r2SCAN+U shifted to the HSE06 gap run on monoclinic RbLiUCl5 [#15] finished: long-wavelength refractive index = 1.65, ε_inf = 2.73, 589 nm refractive index = 1.69, optical birefringence (λ → ∞) = 0.007, 589 nm birefringence = 0.012, Abbe no. = 17
r2SCAN shifted to the HSE06 gap run on trigonal KLiSnF6 [#163] finished: long-wavelength refractive index = 1.38, ε_inf = 1.90, 589 nm refractive index = 1.38, optical birefringence (λ → ∞) = 0.007, 589 nm birefringence = 0.008, Abbe no. = 93